Task: estimate the HISS result for the (100) surface of Cs2CaI4 [I4/mmm] (9.1 Å film).
Answer: E_vac − E_CBM 1.5 eV

Task: estimate the r2SCAN+D3(BJ)-ATM result for the (010) facet of orthorhombic GeSiO4 [Cmmm, orthorhombic] (15.3 Å film).
Answer: E_vac − E_CBM 4.9 eV

Q: What does GGA-PBEsol give for the (001) surface of GdInO3 [Pnma] (8.3 Å film)?
A: The E_vac − E_CBM is 4.0 eV.

Task: estimate the DFT-LDA result for the (010) facet of monoclinic Zr2NiS4 [Cm, monoclinic] (3.6 Å film).
Answer: E_vac − E_CBM 4.6 eV

Q: What does DFT-LDA give for the (100) facet of orthorhombic InGa4AsSb4 [Imm2, orthorhombic] (8.7 Å film)?
A: The E_vac − E_CBM is 4.0 eV.

Task: estimate the GGA-PBEsol result for the (11-20) facet of trigonal HgZn3S3Te [P3m1, trigonal] (6.0 Å film).
Answer: E_vac − E_CBM 3.9 eV

Q: What does HSE06+D3 give for a 2D form of rhombohedral magnesium iodide [R-3m, rhombohedral] (2 layers)?
A: The E_vac − E_CBM is 2.5 eV.

Task: estimate the DFT-LDA result for a 2D form of trigonal PoSbBr [P3m1, trigonal] (1 layer) (remark: doubtful).
Answer: E_vac − E_CBM 5.4 eV